{"formula": "CdSiAsP", "sg": "#24", "xc": "DFT-LDA", "remark": "doubtful: it includes the strain energy of another functional's geometry", "ΔE_mix vs. I-42d CdSiP2 and I-42d CdSiAs2 [meV atom⁻¹]": 5.831}